First-principles data

Calculations on substitutional Pb on the Al site in monoclinic AlGa3N4 in Pm, no. 6 (1 of 4 replaced) with GGA-PBEsol yield a lattice parameter a of 5.217 Å, a b lattice parameter of 3.206 Å, a lattice constant c of 5.544 Å, a doped-site bond distance d_avg, averaged over the 4 nearest neighbours of 2.259 Å and a relative change in mean atomic volume of 4.110 %. Calculations on MgZn3S2Se2 in P3m1 with GGA-PBE yield a lattice parameter a of 3.986 Å and a lattice constant c of 13.15 Å. Calculations on substitutional Ta on the Nb site in δ′-NbN in P63/mmc, no. 194 (1 of 18 replaced) with GGA-PBE yield a lattice parameter a of 2.982 Å, a lattice constant c of 5.564 Å, a doped-site bond distance d_avg, averaged over the 6 nearest neighbours of 2.201 Å and a relative change in mean atomic volume of 0.028 %. With GGA-PBEsol, we obtain for substitutional In on the Si site (site 2 of 3) in rhombohedral W2Si3C5 in R3m, no. 160 (1 of 12 replaced) a lattice parameter a of 3.127 Å, a lattice constant c of 40.69 Å, a doped-site bond distance d_avg, averaged over the 4 nearest neighbours of 2.117 Å and a relative change in mean atomic volume of 2.329 %.